Calculated properties

compound & space group & case & functional & remark & result \\
\hline
BN & F-43m & Be on B's site next to a vacancy of B, in its lowest form at each charge & DD-r2SCAN & the pair may not be bound; not checked against measurements & relaxation volume in charge state -1 with the Fermi level at the valence band maximum 4.1 Å³; relaxation volume at charge -1, Fermi level at the bottom of the conduction band 3.5 Å³; lower bound over defect orientations of the formation energy change per unit tensile biaxial strain in the (001) plane, charge -1, Fermi level at VBM -174 meV/%; biaxial strain coefficient of the defect formation energy ((001) plane, tensile positive), highest value over all orientations, charge state -1, Fermi energy at the valence-band edge -142 meV/%; minimum ∂E_form/∂ε over orientations, uniaxial tension along [110] with lateral relaxation, charge state -1, Fermi level at Ev -90 meV/%; maximum strain derivative of the defect formation energy over orientations, uniaxial tension along [110], charge state -1, Fermi level at the VBM -55 meV/% \\
amorphous In-Ga-Zn-O (In:Ga:Zn = 2:3:1) & - & O atom (bonded to 1 In, 2 Ga and 1 Zn at 1.98 to 2.12 Å), defect-free, quenched sample 6 & r²SCAN & such values missed their lab check; a learned potential made the glass & ¹⁷O QCC (C_Q) -1.37 MHz; ηQ 0.68 \\